DFT results

When a single Ti adatom on Cu(110) under 3% of biaxial compression is calculated with r²SCAN+rVV10, the nearest Cu neighbor distance in the transition-state geometry of the most favorable hop is 2.39 angstrom, the adatom height at the transition state of the easiest hop, relative to the clean surface's outermost atom is 1.28 angstrom, the Bader charge at the transition state of the lowest-barrier hop is 1.06 e and the absolute Hirshfeld spin moment of the adatom at the saddle point of the easiest hop is 1.52 μ_B.
We ran DFT-r2SCAN on titanium diffusing by the vacancy mechanism in trigonal V$_2$N [P$\bar{3}$1m, no. 162] (substituting for V, as a complex with a vacant V site) and found that its QTAIM charge of Ti in the ground-state configuration is 1.35 e, its Ti magnetic moment in the lowest-energy configuration is 0 μ_B, its defect-induced volume change upon relaxation, lowest-energy state is -0.4 Å³ and its d$_{min}$(Ti-N) in the lowest-energy configuration is 1.98 angstrom.